CH₂CHCHC(ads) on CoSi(100) with Co/Si termination / r2SCAN+rVV10//rev-vdW-DF2 (remark: the same calculation in rev-vdW-DF2 missed its lab check; the slab's lower magnetic state isn't used) / formation energy (against CH4(g) and H2(g)): 4.66 eV
He–Ti pair (neutral atoms, isolated), lowest-lying state found, classical elastic scattering, repulsive part of the interaction, vs. relative kinetic energy / scalar-relativistic r2SCAN (remark: not checked against measurements) / momentum-transfer cross section (at 100 eV): 1.25 Å² / momentum-transfer cross section (at 300 eV): 0.576 Å² / momentum-transfer cross section (at 1000 eV): 0.215 Å² / momentum-transfer cross section (at 3000 eV): 0.0674 Å²
wurtzite AlN with In on 8.33% of the cation sites, (0001) film at -3% biaxial strain, one quasi-random Al44In4N48 cell, uniform polarization reversal through the layered hexagonal structure / HSE06 on r2SCAN+rVV10 geometries (remark: not checked against measurements) / switching barrier: 722.6 meV per formula unit
reaction RuCp2* + H* → Ru(Cp)* + CpH* on Ru(0001) / optB88-vdW//rev-vdW-DF2 (remark: this method puts whole depositions too far uphill) / reaction energy (each species adsorbed separately): -1.69 eV
a-Al₂O₃ (7.2 OH/nm²), reaction Ru(tmm)(CO)3 → Ru(tmm)(CO)2* + CO (Ru(tmm)(CO)3 = tricarbonyl(trimethylenemethane)ruthenium) at a full inhibitor layer of butylphosphonic acid (bound by BuPO3H2 + OH* → PC4H10O3* + H2O; 5.4 per nm²), less one molecule per cell,, 1.11 nm² of surface per supercell / ωB97M-V//r2SCAN+rVV10 (remark: not checked against measurements; a structure isn't fully relaxed; from a constrained structure, not a true saddle; one patch of a glass that a learned potential made; other bonds change too; the reference layer relaxed to a lower form; the slab has a lower form) / transition-state energy (relative to the separated reactants): 5.65 eV / activation barrier (from the adsorbed state): 6.30 eV / shift of the transition-state energy by the inhibitor (inhibited less uninhibited surface, each at its best site): 4.95 eV
the Σ3 (331)/(5 5 11)[1-10] asymmetric tilt grain boundary in fcc Cu / DFT (PBEsol) (remark: not checked against measurements) / work of separation: 3.47 J/m²
monoclinic Ga₂O₃, Be on the Ga site (Be_Ga), tetrahedrally coordinated Ga site, charge state -1, free-carrier scattering neglected, defect concentration 1 × 10²⁰ cm⁻³, directionally averaged / HSE06 (partly with r2SCAN force constants) + T-matrix and Boltzmann transport (remark: the same calculation in r2SCAN missed its lab check on dopants that give free carriers; the change in the bonds probably reaches beyond the atoms calculated) / lattice thermal conductivity at 300 K (with only the defect's mass change): 15.6 W/(m K)
elementary step CH₃CHC* → CH₃CC* + H* at the Al/Co-terminated (110) surface of CoAl / rev-vdW-DF2 (remark: not checked against measurements) / reaction energy (each species adsorbed separately): -0.17 eV
Si₃N₄ (amorphous, 4.3 F and 4.3 NH per nm² of surface), reaction N-H* + SiMe3(NMe2) → N-SiMe3* + HNMe2 (SiMe3(NMe2) = (dimethylamino)trimethylsilane), lateral cell area 1.16 nm², under 10 Pa of gas / transition-state theory on optB88-vdW//r2SCAN+rVV10 (remark: r2SCAN+rVV10 missed its lab check on sticking probabilities; its edge-sharing tetrahedra may be unusually reactive; one patch of a glass that a learned potential made; the slab has a lower form) / log10 of the net rate per site in s⁻¹, ignoring competing reactions (150 °C): -6.5 / log10 of the net rate per site in s⁻¹, ignoring competing reactions (250 °C): -5.7 / log10 of the net rate per site in s⁻¹, ignoring competing reactions (350 °C): -5.1 / log10 of the net rate per site in s⁻¹, ignoring competing reactions (450 °C): -4.7
the gas-phase ion-pair formation e⁻ + SF2Br → SF2⁺ + Br⁻ + e⁻ / CCSD(T)//ωB97X-D3(BJ) (remark: not checked against measurements) / thermochemical threshold energy at 0 K: 7.18 eV
monoclinic ordered Hf₀.₅Zr₀.₅O₂ in Pc, #7, La on the Hf site (La_Hf), polar orthorhombic phase, Hf and Zr in alternate (001) planes, charge +1, spin 1, about C1 symmetry, nucleus: Hf with 7 O at 2.01 to 2.24 Å, 2.2 Å from the atom with the most spin / r2SCAN on HSE06 geometries (remark: a lower, rearranged state exists; the defect's images may have set the spin's place) / net spin on the atom (in its Voronoi cell): -0.015 electrons
α-cristobalite SiO₂(101) slab terminated by 2.4 Me3SiO and 2.4 OH groups per nm² of surface, surface Si atom (bonded to O and 2 C, and to F of the adsorbate; 1.5 Å below the adsorbate-free surface's top heavy atom) beside reacted F2 (split into F (on Si) and CH3F (with CH3 from the slab, with no bond to the surface)), at a coverage of 0.61/nm² / r2SCAN ΔSCF on r2SCAN+rVV10 geometries (remark: its lab check passed, but had no case like this; one of several forms of this termination; other products may be lower) / core-level Si 2p3/2 binding energy (from the vacuum level of the adsorbate-free surface, calibrated to one measured line): 106.95 eV / core-level Si 2p3/2 binding-energy shift (relative to the substrate's own line): -0.90 eV / initial-state part of the Si 2p3/2 shift (relative to the substrate's own line): -0.91 eV / final-state (screening) part of the Si 2p3/2 shift (relative to the substrate's own line): 0.01 eV
reaction Rh(cyclo[CH2CH2CHCHCH2CHCHCH])(EtCp)* → Rh(EtCp)* + cyclo[CH2CH2CHCHCH2CHCHCH]* on Rh(211) / r2SCAN+rVV10//rev-vdW-DF2 (remark: the same calculation in rev-vdW-DF2 missed its lab check; close to its periodic image, so may depend on the cell's size; the barrier may be far too high, as the path may not begin at the reactant's lowest pose; the slab's lower magnetic state isn't used) / activation barrier from the adsorbed reactant: 0.85 eV
(100) surface of β-ZrF₄, ligand transfer F* + AlCl(CH3)2 → Cl* + AlF(CH3)2, which hands Cl to a top Zr atom (originally bonded to 6 F; already with 1 Cl in place of as many F), periodic surface cell, 1.54 nm² in area / HSE06-D3(BJ)//r2SCAN+rVV10 (remark: not checked against measurements) / adsorption energy before reaction (negative if bound): -1.70 eV / reaction energy (from the separated reactants to the separated products): 0.42 eV / reaction energy (from the separated reactants to the adsorbed products, before desorption): -1.61 eV / desorption energy of the gaseous product: 2.02 eV / reaction energy (from the separated reactants to the separated products, in the surface's lowest form found): 0.31 eV
otherwise hydrogen-terminated Si(110) surface, band of the Si-H stretch of SiH bonded to Si (one mode per cell) at the reacting site after the step SiH2CH3* → SiH* + CH4(g) (at two bonded surface atoms (Si-SiH2CH3 and Si-H)), computational cell 1.3 nm² in area / r2SCAN+rVV10 (remark: the product may have lower forms) / mean length of the stretching bonds: 1.523 Å / Cartesian force constant between the bond's two atoms (along the bond): 14.2 eV/Å²
cubic Mo in Im3̄m, #229, unsupported 1.18-nm-thick nanosheet with (111) faces, made, thickness 13 ML, temperature 300 K, current direction [101̄] / DFT (r2SCAN) (remark: not checked against measurements) / ballistic conductance per width (Fermi level shifted by -0.2 eV): 9.72 G₀/nm / ballistic conductance per width (Fermi level shifted by -0.1 eV): 8.40 G₀/nm / ballistic conductance per width (Fermi level shifted by +0.1 eV): 6.32 G₀/nm / ballistic conductance per width (Fermi level shifted by +0.2 eV): 7.43 G₀/nm
monoclinic (P21/c) HfO2 with Gd on 6.25% of the cation sites and compensating vacancies on 1.56% of the O sites, clamped to the polar phase's (001) plane at -3% biaxial strain, in its own lowest orientation, one quasi-random Hf30Gd2O63 cell / r2SCAN+rVV10 (remark: not checked against measurements) / mean static permittivity (at fixed strain): 16.3 / static permittivity normal to the film (at fixed strain, with its long axis along the film's normal and its twofold axis in the film's plane): 14.4 / mean optical permittivity: 4.57 / lowest principal static permittivity (at fixed strain): 14.1 / middle principal static permittivity (at fixed strain): 16.9 / highest principal static permittivity (at fixed strain): 17.8
clean Cu(111) vs. amorphous SiO₂ with 4.1 OH/nm², initial uptake of methoxo(methyl)bis(methylcyclopentadienyl)hafnium after the inhibitor acetylacetone (enol) (100 Pa; a full layer wherever it stays), p_precursor = 10 Pa / transition-state theory on rev-vdW-DF2//r2SCAN+rVV10 (no better than guessing on published processes) (remark: this method missed its lab check on sticking probabilities; first steps on ideal surfaces, not a film's selectivity; one patch of a glass that a learned potential made; the limits are for a further step that takes 1 s or no time; the reference surface relaxed to a lower form; the slab has a lower form; this approach missed its lab check on selectivity; uptake on Cu(111) may be too low) / lower limit of log10 of the uptake rate on Cu(111) over that on SiO2 (150 °C): -11.7 / lower limit of log10 of the uptake rate on Cu(111) over that on SiO2 (250 °C): -10.0 / lower limit of log10 of the uptake rate on Cu(111) over that on SiO2 (350 °C): -8.3 / upper limit of log10 of the uptake rate on Cu(111) over that on SiO2 (150 °C): -3.4 / upper limit of log10 of the uptake rate on Cu(111) over that on SiO2 (250 °C): -3.3 / upper limit of log10 of the uptake rate on Cu(111) over that on SiO2 (350 °C): -2.7
amorphous oxide with a metal composition of In:Ga:Zn = 4:1:1, Zn atom (bonded to 4 O; 3.06 Å from the defect) at interstitial H (charge -1; as a hydroxyl; nearest metals In at 2.4 Å, Zn at 2.6 Å, In at 2.8 Å, In at 2.8 Å and In at 3.1 Å) / DFT (r2SCAN) (remark: not checked against measurements; a learned potential made the glass; metals trap two of the electrons, and in HSE06 such forms are almost never as stable as charge +1; includes a lasting rearrangement of the glass; without the cell's charged background, about 0.2 eV higher per unit of positive charge; with the core hole its sign may differ) / initial-state Zn 1s binding-energy shift (relative to its element's mean in the defect-free film): 0.23 eV / initial-state Zn 1s binding-energy shift (relative to the same atom without the defect): 0.06 eV
gas-phase dissociative ionization e⁻ + GaMeBr2 → GaMeBr⁺ + Br + 2 e⁻ / PBE0-D3(BJ)//ωB97X-D3(BJ) (remark: not checked against measurements) / thermochemical threshold energy at 0 K: 10.63 eV
bare a-InGaZnO₄ surface, Br atom (bonded to 2 Zn of the surface) of reacted HBr (split into Br (on Zn) and H (on O)), at a coverage of 0.86/nm² / PBEsol ΔSCF on r2SCAN+rVV10 geometries (remark: its lab check passed, but had no case like this; one small patch, and a learned potential made the glass; other products may be lower) / core-level Br 3d5/2 binding energy (from the vacuum level of the adsorbate-free surface, calibrated to one measured line): 74.92 eV
polar orthorhombic Hf₀.₅Zr₀.₅O₂ (space group 29) with cation-site Bi at 12.5% and compensating O vacancies on 3.12% of the O sublattice, zero stress, single Hf₁₄Zr₁₄Bi₄O₆₂ SQS, homogeneous polarization switching via Pbcm, O ions crossing the cation planes / r2SCAN+rVV10 (remark: this method missed its lab check; real films switch at far lower fields) / intrinsic coercive field from the path's steepest slope (forward): 16.1 MV/cm / intrinsic coercive field from the path's steepest slope (backward): 14.3 MV/cm
the gas-phase dissociation SnMe2(OH)2⁺ → SnMe2(OH) + OH⁺ / ωB97M-V//ωB97X-D3(BJ) (remark: not checked against measurements) / dissociation energy at 0 K: 7.46 eV
P42/mnm SnO₂ with [As_Sn] = 1.1×10²¹ cm⁻³ (4.17% of Sn sites), periodic charge-neutral doping, pristine r2SCAN lattice constants, SOC not included / DFT (r2SCAN) (remark: not checked against measurements) / number of free electrons per dopant: 1